YAuO in P4/nmm, tetragonal, La_Y, 1 in 8
functional: DFT-HSE06
calculated gap between filled and empty levels: 0.000 eV

Ti₂TaAl₃(010) surface in Cmmm, orthorhombic, 5.9 Å film
functional: HISS
remark: doubtful: it includes the strain energy of another functional's geometry
surface energy: 2.0 J/m²

Mo3Co3Al2 in R32, In substituting for Al, 1 in 8
functional: r2SCAN+SOC
remark: doubtful: it includes the strain energy of another functional's geometry
substitution energy: 1.2 eV

Au₃Ag₂In₃ in C2/m, monoclinic, Mg_In (next to 4 Ag and 6 Au), 1 in 9
functional: WC
remark: doubtful: it includes the strain energy of another functional's geometry
substitution energy: -1.0 eV